Computed values

Sn4SiGe3O16 (Imm2); DFT-PBE (remark: doubtful: the cell and its end members may not have kept one structure); energy of mixing from SnGeO4 and SnSiO4 in the Immm structure 4.447 meV/atom
Sn2SiGeO8 (Immm, orthorhombic); r2SCAN+rVV10 (remark: doubtful: the cell and its end members may not have kept one structure); energy of mixing from SnGeO4 and SnSiO4 in the Immm structure -9.871 meV/atom